RPBE predicts that a regular Si-O bond in the interfacial region of orthorhombic Hf$_{0.5}$Zr$_{0.5}$O$_{2}$(100) on amorphous SiO$_{2}$ (0.1 Å into the amorphous SiO2 from interface 2, total charge 0, reaction: among the atoms of Si-O + H2, a step that breaks Si-O and H-H and forms Zr-O, Si-H and O-H) (remark: one path at one site in one model; a more direct path may be much lower; not checked against measurements) has an apparent activation energy relative to the separated neutral site and gas-phase H$_{2}$ of 2.90 eV.